Fe₂Mo (P6₃/mmc), -0.75% (112̄0) biaxial strain
functional: MS2
net spin moment: 0.7 μ_B/atom

Hf₄FeCu₃ (P4/mmm)
functional: optB88-vdW
net spin moment: 0.1 μ_B/atom

CoAg₆Al (P4/mmm)
functional: TM
net spin moment: 0.0 μ_B/atom

Pt4NiCu3 (P4/mmm), -1.5% uniaxial strain along [100]
functional: r²SCAN
net spin moment: 0.2 μ_B/atom

C₁₀H₁₄FeN₄O₁₂ (P1̄)
functional: rVV10
net spin moment: 0.1 μ_B/atom

C₁₂H₁₀CuN₁₂ (P1̄), (001) biaxial strain, ε∥ = +1.5%, ε⊥ = 0
functional: r²SCAN+D3(BJ)
net spin moment: 0.0 μ_B/atom

MnFePt₂Ni₄ (Pmm2), +0.8% (001) biaxial strain
functional: r²SCAN
net spin moment: 1.3 μ_B/atom

Pd₈Mn (I4/mmm)
functional: WC
net spin moment: 0.5 μ_B/atom

Re₂Pt₂Se₅Te₃ (P3m1)
functional: HSE06
net spin moment: 0.4 μ_B/atom

Mg2MnCl6 (C2/m), spins ferromagnetic
functional: PBEsol
net spin moment: 0.6 μ_B/atom

Co₂PdGeSi₂ (P4/mmm)
functional: LDA
net spin moment: 0.1 μ_B/atom

CaMnO₃ (Cmcm)
functional: vdW-DF2
net spin moment: 0.6 μ_B/atom